First-principles data

PET-OMat-S (machine-learned potential) predicts that AuAg2Ga in P-6m2 has a heat of formation of 0.0 eV/atom. MACE-MPA-0 (machine-learned potential) gives phi-AgIn2 in I4/mcm a heat of formation of 0.0 eV/atom. vdW-DF-cx predicts that LiTlGe in F-43m has a heat of formation of -0.1 eV/atom. rSCAN predicts that IrCuAl4 in I422 (remark: doubtful: it includes the strain energy of another functional's geometry) has a heat of formation of -0.4 eV/atom. r²SCAN gives WIr2Al in P4/mmm a heat of formation of -0.7 eV/atom. PBEsol predicts that InAl2SbAs2 in I-4m2 has a heat of formation of -0.2 eV/atom. MACE-MPA-0 (machine-learned potential) predicts that TaW7 in Im-3m has a heat of formation of -0.1 eV/atom. LDA predicts that ScAg2Mg in Fm-3m has a heat of formation of -0.3 eV/atom. PBEsol predicts that PbSiGe2 in P-4m2 has a heat of formation of 0.2 eV/atom. PBEsol gives TiRu2Ga in P4/mmm a heat of formation of -0.6 eV/atom. r²SCAN predicts that Ru4Al3Si in Im-3m (remark: doubtful: it includes the strain energy of another functional's geometry) has a heat of formation of -0.8 eV/atom. AM05 gives InPS4 in I-4 a heat of formation of -0.3 eV/atom. SevenNet-0 (machine-learned potential) gives MoTaW2 in P4mm a heat of formation of -0.2 eV/atom. r²SCAN predicts that TiNbC2 in P4/mmm has a heat of formation of -0.9 eV/atom. r²SCAN gives Rb2PtGe2 in P-3m1 a heat of formation of -0.1 eV/atom. PBEsol predicts that TiP2 in P6/mmm has a heat of formation of -0.2 eV/atom. SevenNet-l3i5 (machine-learned potential) predicts that HfCl2 in Fm-3m has a heat of formation of -0.8 eV/atom. LAK gives TaSiC2 in P3m1 (remark: doubtful: it includes the strain energy of another functional's geometry) a heat of formation of 0.1 eV/atom. PBEsol predicts that Zn2SSe in P3m1 has a heat of formation of -0.7 eV/atom. PBE gives SrCdGe in P-6m2 a heat of formation of -0.4 eV/atom. MACE-MPA-0 (machine-learned potential) predicts that BPSe4 in I-4 has a heat of formation of 0.0 eV/atom. r2SCAN+rVV10+SOC predicts that WTaN2 in P3m1 has a heat of formation of -0.5 eV/atom. PET-OMAD-S (machine-learned potential) gives ZrHfC2 in P4/mmm a heat of formation of -1.0 eV/atom. PET-OMAD-S (machine-learned potential) gives ScTi3N4 in Pm-3m a heat of formation of -2.0 eV/atom. PW91 predicts that ZrWC2 in P-6m2 has a heat of formation of -0.5 eV/atom. PBEsol predicts that MoRuNiAl in P4mm has a heat of formation of -0.3 eV/atom. PET-OMat-S (machine-learned potential) predicts that Pt2CuAl in P3m1 has a heat of formation of -0.3 eV/atom. BLYP predicts that Ta2Mo3 in R-3m has a heat of formation of -0.2 eV/atom. PET-OMat-S (machine-learned potential) predicts that Ga2AlPSb2 in I-4m2 has a heat of formation of -0.2 eV/atom. r²SCAN predicts that RhPtCuAl3 in P4mm has a heat of formation of -0.8 eV/atom. PBEsol predicts that KMgBi in P4/nmm has a heat of formation of -0.5 eV/atom. r²SCAN predicts that VRuSi in F-43m has a heat of formation of -0.3 eV/atom.